Simulation summary

Crystal & Space group & System & Method & Remark & Result \\
\hline
an O vacancy near the interface of amorphous La2O3 on amorphous HfO2 & - & 2.3 Å into the amorphous HfO2 from interface 1, total charge +1, reaction: H in the O vacancy → the vacancy + H on a nearby anion & HSE06 & one path at one site in one model; not checked against measurements & energy barrier from the initial state to the transition state 3.42 eV; reverse reaction barrier 0.13 eV; reaction energy 3.29 eV \\
gas-phase WO(CH₃)₃F···Al(CH₃)₃ adduct formed prior to ligand exchange to WO(CH₃)₄ and Al(CH₃)₂F & - & spin singlet & ωB97M-V//ωB97X-D3(BJ) & not checked against measurements & 298 K enthalpy referenced to the isolated reactants -82.3 kJ/mol \\
VSi2 & P6222 & free-standing 1.17 nm diameter [2-1-10] nanowire, 39 atoms per repeat, as V13Si26 & PBEsol on rescaled r2SCAN geometries & not checked against measurements; partly reconstructed from the ideal cut & energy ΔE above the bulk crystalline phase (T = 0 K) 0.662 eV/atom; effective surface energy γ_eff at 0 K (excess energy per nominal area) 2.49 J m⁻² \\
the reaction SiH2I2* → SiHI2* + H* on Si-terminated Mo3Si(110) precovered with 3.7 PF3 per nm² & - & 1.35 nm² cell & optB88-vdW//rev-vdW-DF2 & not checked against measurements; the layer rearranges into a higher form than its reference, and a lower one may exist; an adsorbed state may be short-lived & energy of reaction with all species adsorbed separately -0.41 eV \\
monoclinic HfO₂ & P2₁/c & vanadium-for-Hf substitution, charge 0, spin 1/2, about C1 symmetry, nucleus: O with 1 V at 1.84 Å and 2 Hf at 2.14 to 2.18 Å, 1.84 Å from the atom with the most spin & r2SCAN on HSE06 geometries & in a test radical the isotropic part was over 25% off the all-electron value & isotropic part of the ¹⁷O hyperfine tensor 6.30 MHz; anisotropic ¹⁷O hyperfine coupling constant b (A∥ = a + 2b) -6.31 MHz \\
θ-Al₂O₃ & C2/m & Va(Al), aluminum site having 4 oxygen neighbours, mean distance 1.77 Å, excess of spin-up over spin-down worth 3 μB at charge 0 and 2 μB at charge -1 & HISS + one-dimensional multiphonon theory with HSE06 coupling & the spin is unsure; from an extrapolated curve; near or past the s-wave limit, so it only shows fast capture; such values missed their lab check badly, and real capture can be far faster & σp(T = 300 K) for direct multiphonon capture of a hole at a defect of charge -1 3.9e-13 cm² \\
pre-reactive complex for the protonolysis reaction BCl(OH)₂ + H₂O → B(OH)₃ + HCl in the gas phase & - & spin singlet & r2SCAN-D4//ωB97X-D3(BJ) & not checked against measurements & 298 K enthalpy referenced to the isolated reactants -30.7 kJ/mol \\
A-La₂O₃ & - & Zr(La)-Al(La) associate, charge -1, C1 symmetry, local vibrational mode: the 3rd highest of 4 found about its light atoms, mostly of atoms other than the defect's Al & RPBE at r2SCAN's lattice & its lab check passed, but had no case like this & harmonic vibrational wavenumber 641 cm⁻¹ \\
the aqueous equilibrium [Hf(OH)4(H2O)2] + C6H13NO4 ⇌ [Hf(C6H10NO4)(OH)(H2O)2] + 3 H2O & - & ligand, in any protonation state: bicinate & r2SCAN-D4/SMD//B3LYP-D4 with no outer waters & not checked against measurements, and ωB97M-V/SMD's mean absolute error on binding constants is 9.3 log units & decadic logarithm of Keq at 25 °C 6.8 \\
substrate-free Hf₀.₅Zr₀.₅O₂ film 3 cation layers thick, cut parallel to the (1̄11) plane of the monoclinic P21/c crystal & - & 44 Å² in-plane cell with alternate Hf and Zr layers, 4 O replaced by 4 × 2 F at each of the two surfaces & one-shot HSE06 on r2SCAN+rVV10 orbitals and geometries & not checked against measurements; the k-mesh can miss a band edge & ionization energy (IE) on the side with the higher vacuum energy 10.60 eV; ionisation energy on the lower-vacuum-level side 10.56 eV; electron affinity Eea of the termination with the higher vacuum energy 4.37 eV; electron affinity (EA) on the lower-vacuum-level side 4.33 eV \\
zircon-type HfSiO₄ & - & Hᵢ-B(Si) associate, charge +1, spin 1/2, about C1 symmetry, nucleus: Si with 4 O at 1.62 to 1.63 Å, 3.2 Å from the atom with the most spin & HSE06 & the isotropic part lacks core polarization & smallest-magnitude principal value of the ²⁹Si hyperfine tensor 0.29 MHz; ²⁹Si principal hyperfine coupling constant (intermediate in magnitude) 1.32 MHz; largest-magnitude principal component of A(²⁹Si) 1.45 MHz \\
amorphous In-Zn oxide (In:Zn = 2:1) & - & Zn atom (bonded to 4 O; 2.60 Å from the defect) at interstitial H (charge +1; as a hydroxyl; nearest metals Zn at 2.4 Å, Zn at 2.6 Å, In at 2.7 Å, In at 2.9 Å and In at 2.9 Å) & LAK on r2SCAN geometries & such values missed their lab check; a learned potential made the glass; the sign means little, as η is near 1 & ⁶⁷Zn C_Q 27.8 MHz \\
(111) surface of diamond covered with hydrogen except at the reaction site & - & reaction Cl* → Cl(g) (desorption of a radical) at a surface C atom, co-adsorbed H on an adjacent C, slab supercell with 0.88 nm² surface area per side & ωB97M-V//r2SCAN+rVV10 & not checked against measurements & energy cost of desorption 3.99 eV \\
short-circuited RuO₂(100)/Hf₀.₅Zr₀.₅O₂(001)/RuO₂(100) capacitor with a polar Pca2_1 film and O-terminated electrodes & - & 8 cation planes thick, ordered alloy, rutile RuO2 strained to fit the film, abrupt single-domain model, polarization counted from cubic fluorite, with 1/2 O removed and 1/2 N added for each outermost cation at its top interface, polarized toward the top interface & r2SCAN+rVV10 & not checked against measurements; an electrode reconstructed; the film became distorted at an interface; sensitive to spin in the reference capacitor; the reference film became distorted at an interface & top-contact Schottky barrier for electrons minus that of the stoichiometric contact -0.21 eV \\
atomic H adsorbed on Si-terminated MnP-type RhSi(011) (axes b < a < c) precovered with 18.9 F per nm² & - & 1.58 nm² cell & rev-vdW-DF2 & this method missed its lab check on clean surfaces; the surface itself rearranges; the layer rearranges into a lower form than its reference; an adsorbed state may be short-lived; may include a further rebuilding of the surface & formation energy relative to H₂(g) 2.29 eV; adsorption energy penalty vs. the clean surface (positive = weaker binding) 2.58 eV \\
the reaction SiH3CH3* → SiH2CH3* + H* on Si-terminated PtSi(011) (axes b < a < c) precovered with 3.8 CH3 per nm² & - & 1.58 nm² cell & r2SCAN+rVV10//rev-vdW-DF2 & the same calculation in rev-vdW-DF2 missed its lab check on clean surfaces' barriers & activation energy from the adsorbed reactant 0.40 eV; reverse activation barrier from the separately adsorbed products 1.97 eV; apparent activation energy relative to the gas-phase reactant 0.06 eV \\
cubic diamond (C) & - & Hᵢ-Mg(C) associate, charge 0, spin 1/2, about Cs symmetry, nucleus: Mg with 1 H at 1.56 Å and 10 C at 1.80 to 2.49 Å, part of the defect, 1.8 Å from the atom with the most spin & DD-PBE0 on HSE06 geometries & - & Voronoi spin population of the atom 0.053 electrons \\
β-Ga2O3 & C2/m & Mg on Ga's site next to N on O's site, charge +3, spin 1/2, on the O site with 3 Ga at a mean 1.91 Å and the Ga site with 6 O at a mean 2.00 Å, about C1 symmetry, nucleus: O with 1 N at 1.34 Å and 2 Ga at 2.03 to 2.25 Å, 1.34 Å from the atom with the most spin & HSE06 & - & p-orbital spin population in the atom's PAW sphere 0.106 electrons \\
the aqueous reaction SiF3(Si(GeH3)(SiH3)2) + H2O2 → SiF3(OSi(GeH3)(SiH3)2) + H2O & - & undissociated molecules at 1 mol/L in pure water, no explicit solvent & ωB97M-V/SMD//B3LYP-D4 & checked against only a few measurements & free energy of reaction ΔGr (T = 25 °C) -497.8 kJ/mol; electronic energy difference ΔEel (products minus reactants) -512.6 kJ/mol \\
IrSi & Pnma & dissolved Nb, rich limits set by the pure elements or spontaneous vacancies, ignoring other compounds & RPBE on r2SCAN geometries & not checked against measurements & equilibrium interstitial diffusion activation energy Q in the Ir-rich limit, measured from its lowest-energy site 3.53 eV; equilibrium interstitial diffusion activation energy Q in the Si-rich limit, measured from its lowest-energy site 4.11 eV \\
3C-GaP & - & Va(Ga)-Te(P) associate, charge +1, spin 3/2, about C3v symmetry, nucleus: Ga with 3 P at 2.34 to 2.35 Å and 1 Te at 2.68 Å, 4.58 Å from the atom with the most spin, mean of 3 alike & DD-PBE0 on HSE06 geometries & the ground state is unsure; the isotropic part lacks core polarization & Fermi contact term for ⁶⁹Ga 3.70 MHz; ⁶⁹Ga anisotropic hyperfine parameter b (A∥ = a + 2b) 2.58 MHz \\
Sr/Ti co-substituted GaN in the layered hexagonal phase, kept flat, with cation-site fractions of 4.17% and 4.17%, respectively & - & no applied stress, one SQS realization with cell contents Ga₄₄Sr₂Ti₂N₄₈ & r2SCAN+rVV10 & - & volume per cation 22.80 Å^3; c/a ratio 1.403 \\
O₂Ge-back-bonded Ge dangling bond near the GeO₂/Ge(001) interface of model 2 & - & 1.1 Å into the amorphous GeO2 from interface 1, total charge 0, reaction: Ge• + NH3 → Ge-NH2 + H & HSE06 & one path at one site in one model; the bonds that change differ from those named; the released atom ends up bonded, not free; a carrier stays in the bands, so the reacting atoms have another charge; not checked against measurements & energy barrier from the initial state to the transition state 1.54 eV; reverse reaction barrier 1.05 eV; reaction energy 0.49 eV \\
BH₂ on Mo(321) with 3.0 preadsorbed (CH₃)₃CN per nm² & - & surface cell area 1.67 nm² & rev-vdW-DF2 & this method missed its lab check on clean surfaces; the layer rearranges into a lower form than its reference; the search may have missed a lower arrangement of the layer; the clean surface's cell may differ in width & adsorption energy penalty vs. the clean surface (positive = weaker binding) -0.21 eV \\
a Si dangling bond (backed by two Si and one O) with added S near the interface of HfO2/SiO2 on Si(001) & - & 0.6 Å into the Si from interface 1, the upper (001) face of Si against SiO2 & HISS & one site in one model; one charge is only metastable; a lower structure may be missing; the passivant also bonds to other atoms; a nearby site is lower; a lower state of another sort isn't counted; its rebonding leaves an atom further out short of a bond; the same calculation in HSE06 missed its lab check & +1/0 trap level above the silicon valence band edge -0.31 eV \\
amorphous In-Ga-Zn oxide (In:Ga:Zn = 3:2:1) & - & O atom (neighbours Ga at 1.91 Å (which has 5 O), Zn at 1.97 Å (4 O), Ga at 1.98 Å (4 O), In at 2.23 Å (6 O); 2.34 Å from the defect) at an O vacancy (charge 0; the missing O was bonded to 1 In, 2 Ga and 1 Zn; nearest metals In at 1.6 Å, Ga at 1.6 Å, Ga at 2.7 Å, Zn at 3.1 Å and Ga at 3.2 Å), 1 eV broadening, energy scale calibrated to ZnO's measured peak & r2SCAN with half a core hole & not checked against measurements; a learned potential made the glass; the structure isn't a minimum in HSE06 & O K-edge XAS peak cross-section (1st of 2 peaks) 1.28 Mb; oxygen K-edge photoabsorption cross section at peak 2 of 2 1.03 Mb \\
third transition state in the aqueous cleavage of the Si-Si bond of SiH2(NH2)-SiH3 (a cluster model of silicon-rich nitride) by HF & - & 3 further explicit waters, etchant at 1 mol/L, associative path; at this point: Si-Si breaks & B3LYP-D4/C-PCM & - & r(Si–Si_leaving) 3.207 Å; imaginary frequency magnitude 88 cm⁻¹ \\
the gas-phase protolysis YCp3 + N2H4 → Y(NH2NH)Cp2 + CpH & - & - & ωB97M-V//ωB97X-D3(BJ) & - & κ_Eck at 100 °C for the highest-lying TS 1.7; κ_Eck at 200 °C for the highest-lying TS 1.4; κ_Eck at 300 °C for the highest-lying TS 1.3; κ_Eck at 400 °C for the highest-lying TS 1.2 \\
gas-phase ligand exchange MoO2(acac)2 + Al(CH3)3 → MoO2(acac)(CH3) + Al(acac)(CH3)2 & - & acac: acetylacetonate & ωB97X-D3(BJ) & - & activation entropy at 298 K and 1 bar relative to the separated reactants on the singlet surface -211.9 J/(mol K); change in zero-point energy on going from the free reactants to the singlet transition state 8.6 kJ/mol \\
bilayer of a-ZrO₂ on top of a-Al₂O₃ & - & Zr atom (bonded to 5 O at 2.02 to 2.13 Å; 3.6 Å from the defect's centre; 0.8 Å into the amorphous ZrO2 from the interface) at an O vacancy (charge 0; 4.1 Å into the amorphous ZrO2 from the interface) in a stack & PBEsol ΔSCF on HSE06 geometries & atoms' shifts narrowly missed their lab check; one small model of the interface; includes a wider rearrangement of the stack & core-level shift (CLS) of Zr 3d from its mean binding energy inside the pristine (defect-free) amorphous ZrO₂ -0.42 eV; initial-state contribution to the Zr 3d core-level shift relative to the mean line position inside defect-free amorphous ZrO₂ 0.12 eV; screening contribution to the Zr 3d binding-energy shift with respect to the average inside the a-ZrO₂ without the defect -0.54 eV \\
bare AlN(10-10) & - & ordered monolayer of the amine C12H27N (R-NH2 → RNH2*, R = dodecyl), 2.59 molecules per nm², 2 per cell & rev-vdW-DF2 & this kind of calculation missed its lab check; protons moved, so the layer isn't quite the equation's product & SAM thickness (uncoated surface's top atom to molecules' top atom, H atoms excluded) 9.0 Å \\
AlCl₃* dissociation to AlCl₂* and Cl* on the Al/Sc-terminated Al₃Sc(111) surface at a preadsorbed I coverage of 5.2 nm⁻² & - & surface cell area 1.16 nm² & rev-vdW-DF2 & this method missed its lab check on clean surfaces' barriers; the saddle has no imaginary mode on a rigid slab; the layer rearranges into a higher form than its reference, and a lower one may exist & activation energy from the adsorbed reactant 0.34 eV \\